First-principles data

- Ga (Cmce), at 4 GPa: PBE softest optical mode frequency at q = 0 (negative if unstable) 76.40 1/cm
- Zr2CN (P4/mmm), +1.5% biaxial strain in the (100) plane: PET-MAD-S 1.6 (machine-learned potential) softest optical mode frequency at q = 0 (negative if unstable) 183.3 1/cm
- MgGe2ZnO4 (P3m1): SevenNet-0 (machine-learned potential) softest optical mode frequency at q = 0 (negative if unstable) -86.80 1/cm
- NbMoS4 (P2/m): GFN1-xTB (tight binding) softest optical mode frequency at q = 0 (negative if unstable) -117.1 1/cm